First-principles data

| compound | symmetry | case | theory | remark | result |
|---|---|---|---|---|---|
| TiSi4C5 | Imm2 | - | r²SCAN | - | minimum optical phonon frequency ω_min at the Γ point (imaginary modes negative) 184.5 cm^-1; average κL at 300 K 128.5 W/mK; mean phonon thermal conductivity κph at 300 K, excluding phonon-isotope scattering 142.4 W/mK |
| ScAlN2 | I41/amd, No. 141 | -4.5% (110) biaxial strain | GGA-PBEsol | - | minimum optical phonon frequency ω_min at the Γ point (imaginary modes negative) 106.5 cm^-1 |
| RhCu | Amm2 | - | SevenNet-l3i5 (machine-learned potential) | - | minimum optical phonon frequency ω_min at the Γ point (imaginary modes negative) 92.41 cm^-1 |
| Sn2TiS3Se3 | P3m1, No. 156 | P = 0.5 GPa | r2SCAN+rVV10 | - | minimum optical phonon frequency ω_min at the Γ point (imaginary modes negative) 22.58 cm^-1 |
| LiCu2Si | Fm-3m, No. 225 | - | AM05 | - | minimum optical phonon frequency ω_min at the Γ point (imaginary modes negative) 142.4 cm^-1 |
| NiSi | Pmmn, No. 59 | [010]–[100] shear strain: +4.5% | GGA-PBEsol | - | minimum optical phonon frequency ω_min at the Γ point (imaginary modes negative) 170.1 cm^-1 |
| Pt4SiGe3 | R3m, No. 160 | cell parameters taken from Sn4SiGe3 | r²SCAN | doubtful: a control may not isolate what it is meant to, or may not be quite as described | minimum optical phonon frequency ω_min at the Γ point (imaginary modes negative) 13.66 cm^-1 |
| La3Au3SbP2H3 | R3, No. 146 | cell parameters taken from La3Au3SbAs2H3 | HSE | - | minimum optical phonon frequency ω_min at the Γ point (imaginary modes negative) 50.89 cm^-1 |